| compound | space group | case | functional | remark | result |
|---|---|---|---|---|---|
| monoclinic Ga2O3 | - | complex of O-site N and a Li interstitial defect, charge +1, spin 1/2, on the O site with 3 Ga at a mean 1.87 Å, about C1 symmetry, nucleus: O with 3 Ga at 1.84 to 1.96 Å, 2.69 Å from the atom with the most spin | r2SCAN on HSE06 geometries | in a test radical the isotropic part was over 25% off the all-electron value | isotropic ¹⁷O HFCC -22.7 MHz; anisotropic ¹⁷O hyperfine coupling constant b (A∥ = a + 2b) -10.4 MHz |
| monoclinic ZrO2 | P21/c | Pd on Zr's site, charge -3, spin 1/2, about C1 symmetry, nucleus: O with 3 Zr at 2.06 to 2.20 Å and 1 Pd at 2.12 Å, 2.12 Å from the atom with the most spin | HSE06 | - | isotropic ¹⁷O HFCC -35.0 MHz; anisotropic ¹⁷O hyperfine coupling constant b (A∥ = a + 2b) -5.73 MHz; quadrupolar coupling constant χ of oxygen-17 -1.03 MHz; η 0.49; net unpaired spin inside the atomic Voronoi polyhedron 0.035 electrons; s contribution to the site's PAW-sphere spin magnetisation 0.004 electrons |
| HfO2 | Pca21 | N on O's site next to Zr on Hf's site, charge 0, spin 1/2, on the O site with 3 Hf at a mean 2.10 Å, about C1 symmetry, nucleus: O with 4 Hf at 2.13 to 2.24 Å, 2.78 Å from the atom with the most spin | DD-PBE0 on HSE06 geometries | the electron may be partly the host's own | isotropic ¹⁷O HFCC -10.3 MHz; anisotropic ¹⁷O hyperfine coupling constant b (A∥ = a + 2b) -4.23 MHz; quadrupolar coupling constant χ of oxygen-17 -1.54 MHz; net unpaired spin inside the atomic Voronoi polyhedron 0.025 electrons |
| HfZrO4 | Pc, No. 7 | complex of Hf-site W and a H interstitial defect, polar orthorhombic phase, Hf and Zr in alternate (001) planes, charge -1, spin 1, about C1 symmetry, nucleus: O with 2 Zr at 2.01 to 2.14 Å, 1 W at 2.05 Å and 1 H at 2.30 Å, 2.05 Å from the atom with the most spin | HSE06 | - | isotropic ¹⁷O HFCC -5.17 MHz; anisotropic ¹⁷O hyperfine coupling constant b (A∥ = a + 2b) 3.48 MHz; net unpaired spin inside the atomic Voronoi polyhedron 0.098 electrons; s contribution to the site's PAW-sphere spin magnetisation 0.001 electrons; p contribution to the site's PAW-sphere spin magnetisation 0.036 electrons |
| α-Al2O3 | - | complex of Al-site La and Al-site Mg, charge 0, spin 1/2, about C1 symmetry, nucleus: O with 2 Al at 1.87 to 1.92 Å, 1 Mg at 2.00 Å, 1 O at 2.12 Å and 1 La at 2.18 Å, 2.12 Å from the atom with the most spin | DD-PBE0 on HSE06 geometries | - | isotropic ¹⁷O HFCC -83.4 MHz; anisotropic ¹⁷O hyperfine coupling constant b (A∥ = a + 2b) -70.4 MHz; quadrupolar coupling constant χ of oxygen-17 -6.86 MHz; net unpaired spin inside the atomic Voronoi polyhedron 0.412 electrons |
| alpha-quartz SiO2 | P3_221, No. 154 | complex of Si-site Hf and O-site N, charge +2, spin 1/2, about C1 symmetry, nucleus: O with 2 Si at 1.58 to 1.64 Å, 2.76 Å from the atom with the most spin | HSE06 | - | isotropic ¹⁷O HFCC -4.42 MHz; anisotropic ¹⁷O hyperfine coupling constant b (A∥ = a + 2b) -3.92 MHz; quadrupolar coupling constant χ of oxygen-17 -5.42 MHz; η 0.08; net unpaired spin inside the atomic Voronoi polyhedron 0.020 electrons; s contribution to the site's PAW-sphere spin magnetisation 0.001 electrons |